Computed values

Within rev-vdW-DF2, SiH3OCH3 adsorbed on Si-terminated ZrSi2(021) (axes c < a < b) is found to have a zero-point energy change on adsorption of 0.01 eV, a net Bader charge on the adsorbate of -0.75 e, a work function change on adsorption (one adsorbate per 0.92 nm²) of -0.72 eV and a highest harmonic wavenumber of the adsorbate of 3042 cm-1.
CH3CCH adsorbed on Rh(100) was studied in rev-vdW-DF2, where its zero-point energy change on adsorption equals 0.03 eV, its net Bader charge on the adsorbate equals -0.28 e, its work function change on adsorption (one adsorbate per 1.16 nm²) equals -0.41 eV and its highest harmonic wavenumber of the adsorbate equals 3008 cm-1.